First-principles data

HSE06 on r²SCAN geometries run on amorphous InGaZnO4 of low density (4.75 g/cm³), O atom (bonded to 2 Ga and 1 Zn; 2.88 Å from the defect) at interstitial H (charge -1; as a hydroxyl; nearest metals Zn at 2.5 Å, In at 2.9 Å, Ga at 3.3 Å, Ga at 3.4 Å and Zn at 3.6 Å) (remark: such values missed their lab check; a learned potential made the glass; it may ionize in a larger cell; metals trap two of the electrons, and in HSE06 such forms are almost never as stable as charge +1) finished: oxygen-17 quadrupolar coupling C_Q = 5.87 MHz